DFT results

Compound & Space group & Method & Remark & Result \\
\hline
Ca2Ta2O7 & Cmc21 & r²SCAN & - & energy of formation -3.3 eV per atom \\
CoAl$_{2}$Se$_{4}$ & R$\bar{3}$m & r2SCAN+rVV10 shifted to the HSE06 gap & - & theoretical onset above band gap 0.37 eV; onset of direct absorption at 10 per μm 3.19 eV; direct absorption at 589 nm 0.42 per μm; efficiency of an ideal solar cell 0.5 μm thick by direct absorption 15.9 % \\
Cs$_{2}$PaI$_{2}$Br$_{4}$ & C2/m & r2SCAN+rVV10 & - & distance to the next valence band of its spin 1.89 eV; distance to the valence top of the other spin 1.91 eV \\
Ta$_{4}$NiGe & I422 & r²SCAN & - & states at the Fermi level per eV per atom of its element (Ta 5d) 0.49; states at the Fermi level per eV per atom of its element (Ni 3d) 0.51; states at the Fermi level per eV per atom of its element (Ge 4s) 0.006; states at the Fermi level per eV per atom of its element (Ge 4p) 0.056 \\
Ti2PdAs2 & P63/mmc & r²SCAN & - & unscreened plasma energy of free electrons 1.78 eV; least unscreened plasma energy over polarisations 1.68 eV; lowest plasmon 18.15 eV; sunlight absorbed by an opaque piece 46 %; daylight through a 10 nm film 25 %; width of hyperbolic range 0.00 eV \\
SbPO$_{2}$F$_{6}$ & P$\bar{1}$ & r2SCAN+rVV10 & - & elastic constant (C11) 24.7 GPa; elastic constant (C12) 5.9 GPa; elastic constant (C13) 13.8 GPa; elastic constant (C22) 43.7 GPa; elastic constant (C23) 9.3 GPa; elastic constant (C33) 20.7 GPa \\
CaCu$_{2}$Zn$_{2}$ & I4/mmm & r²SCAN & - & states at the Fermi level 0.40 per eV per atom \\
C$_{5}$H$_{10}$BrN$_{3}$O & P$\bar{1}$ & r2SCAN+rVV10 & - & electrons per atom (filled shells, C 2p) 2.4; band centre from the valence band top (filled shells, C 2p) -5.36 eV; electrons per atom (filled shells, H 1s) 0.5; band centre from the valence band top (filled shells, H 1s) -7.17 eV; electrons per atom (filled shells, O 2p) 5.0; band centre from the valence band top (filled shells, O 2p) -4.73 eV \\
Ba2Cu3P4 & Ibam & r²SCAN & - & colour CIELAB (L*) 69; colour CIELAB (a*) -3; colour CIELAB (b*) 0.00; colour CIELAB (C*) 3 \\
TlCuGaF6 & C2 & r²SCAN & - & volume 16 Å³ per atom \\
LaYSi$_{2}$ & Amm2 & r²SCAN & metallic, and in good metals electrons carry most of the heat & electronic thermal conductivity by Wiedemann Franz at 300 K 15 W/(m K); bulk over shear modulus 1.53; longitudinal sound speed 5.49 km/s; transverse sound speed 3.24 km/s; mean sound speed 3.59 km/s; Debye temperature 371 K; minimum lattice thermal conductivity 0.80 W/(m K) \\
Mg$_{3}$VO$_{4}$ & Cmmm & r2SCAN+U shifted to the HSE06 gap & - & refractive index at 589 nm (along a) 1.84; refractive index at 589 nm (along b) 1.84; refractive index at 589 nm (along c) 1.91 \\